CdO2Sn (Cm) was studied in PBE+D3(BJ), where its average electron effective mass equals 0.17 mₑ.
ferroelectric LiTaO3 (R3c) (+0.75% uniaxial strain along [11-20]) was studied in PBE, where its average electron effective mass equals 1.05 mₑ.